Computed values

Within RPBE at r2SCAN's lattice, Si_{N}-B_{Si} in β-Si3N4 (charge +1, C1 symmetry, atom: the defect's B, with 3 N and 1 Si as neighbours) is found to have a highest single-atom vibrational wavenumber with all other atoms frozen of 877 1/cm.

Within r2SCAN, Li_{i}-Li_{Ga} in alpha-GaN (charge -1, Cs symmetry, atom: the defect's Li with the shorter distance to its nearest N, with 4 N and 1 Li as neighbours) (remark: further local modes may be missing) is found to have a highest single-atom vibrational wavenumber with all other atoms frozen of 721 1/cm, a ν̃_E (intermediate-stiffness axis, all other atoms fixed) of 379 1/cm and a lowest principal Einstein frequency of the atom with the rest of the lattice held fixed of 297 1/cm.

O_{C}-Ge_{Si} in 4H-SiC (4H polytype, charge 0, C1 symmetry, atom: the defect's O, with 2 Si as neighbours) was studied in HSE06 at r2SCAN's lattice, where its highest single-atom vibrational wavenumber with all other atoms frozen equals 807 1/cm.

Y_{Hf}-C_{O} in monoclinic HfO2 (charge 0, at a 3-fold site of O, C1 symmetry, atom: the defect's C, with 1 O, 2 Hf and 1 Y as neighbours) was studied in r2SCAN, where its highest single-atom vibrational wavenumber with all other atoms frozen equals 795 1/cm, its ν̃_E (intermediate-stiffness axis, all other atoms fixed) equals 568 1/cm and its lowest principal Einstein frequency of the atom with the rest of the lattice held fixed equals 371 1/cm.

Within r2SCAN, B_{Si}-Al_{Si} in c-Si (charge -1, C3v symmetry, atom: the defect's Al, with 1 B and 3 Si as neighbours) (remark: a nearby empty level may soften the modes too much) is found to have a highest single-atom vibrational wavenumber with all other atoms frozen of 312 1/cm, a ν̃_E (intermediate-stiffness axis, all other atoms fixed) of 301 1/cm and a lowest principal Einstein frequency of the atom with the rest of the lattice held fixed of 286 1/cm.

Within HSE06 at r2SCAN's lattice, S_{O}-N_{O} in α-quartz SiO2 (charge 0, C1 symmetry, atom: the defect's N, with 2 Si as neighbours) is found to have a highest single-atom vibrational wavenumber with all other atoms frozen of 1011 1/cm.

Ca_{Al}-C_{Al} in α-Al2O3 (charge -2, C1 symmetry, atom: the defect's C, with 2 O, 1 Al and 1 Ca as neighbours) was studied in r2SCAN, where its highest single-atom vibrational wavenumber with all other atoms frozen equals 1034 1/cm, its ν̃_E (intermediate-stiffness axis, all other atoms fixed) equals 828 1/cm and its lowest principal Einstein frequency of the atom with the rest of the lattice held fixed equals 597 1/cm.

Interstitial H next to interstitial H in h-BN (space group P63/mmc) (at the measured lattice, charge 0, nearly C2h symmetry, atom: the other of the defect's two H, with 1 H as neighbours) was studied in r2SCAN, where its highest single-atom vibrational wavenumber with all other atoms frozen equals 3169 1/cm, its ν̃_E (intermediate-stiffness axis, all other atoms fixed) equals 854 1/cm and its lowest principal Einstein frequency of the atom with the rest of the lattice held fixed equals 361 1/cm.

Within r2SCAN, B on Ge's site next to Sn on Ge's site in diamond-cubic Ge (space group Fd-3m) (at the measured lattice, charge -1, C3v symmetry, atom: the defect's B, with 3 Ge and 1 Sn as neighbours) is found to have a highest single-atom vibrational wavenumber with all other atoms frozen of 534 1/cm, a ν̃_E (intermediate-stiffness axis, all other atoms fixed) of 533 1/cm and a lowest principal Einstein frequency of the atom with the rest of the lattice held fixed of 525 1/cm.

Within r2SCAN, O_{N}-C_{N} in sinoite (Si2N2O) (charge +1, C1 symmetry, atom: the defect's O, with 3 Si as neighbours) is found to have a highest single-atom vibrational wavenumber with all other atoms frozen of 672 1/cm, a ν̃_E (intermediate-stiffness axis, all other atoms fixed) of 613 1/cm and a lowest principal Einstein frequency of the atom with the rest of the lattice held fixed of 378 1/cm.

Within r2SCAN, an O_{i} center in bixbyite In2O3 (charge +2, C1 symmetry, atom: the defect's O, with 2 O and 1 In as neighbours) is found to have a highest single-atom vibrational wavenumber with all other atoms frozen of 732 1/cm, a ν̃_E (intermediate-stiffness axis, all other atoms fixed) of 595 1/cm and a lowest principal Einstein frequency of the atom with the rest of the lattice held fixed of 253 1/cm.

Within r2SCAN, H_{i}-B_{Mg} in MgO (space group Fm-3m) (charge 0, C3v symmetry, atom: the defect's H, with 1 B as neighbours) is found to have a highest single-atom vibrational wavenumber with all other atoms frozen of 2942 1/cm, a ν̃_E (intermediate-stiffness axis, all other atoms fixed) of 1180 1/cm and a lowest principal Einstein frequency of the atom with the rest of the lattice held fixed of 1178 1/cm.